DFT results

Ir$_{2}$AuSi$_{2}$ (No. 139), (101) surface, d$_{slab}$ = 10.4 Å
functional: PET-OMAD-S (machine-learned potential)
E$_{surf}$: 2.09 J/m2

Nd$_{2}$O$_{2}$S (No. 164), (11$\bar{2}$0) surface, d$_{slab}$ = 3.9 Å
functional: GGA-PBEsol
E$_{surf}$: 0.92 J/m2

SrAg$_{2}$GeSi (No. 107), (100) surface, d$_{slab}$ = 8.7 Å
functional: PET-OMat-S (machine-learned potential)
E$_{surf}$: 0.79 J/m2

LaPd$_{5}$Al$_{2}$ (No. 139), (100) surface, d$_{slab}$ = 4.2 Å
functional: PET-MAD-S 1.6 (machine-learned potential)
E$_{surf}$: 1.41 J/m2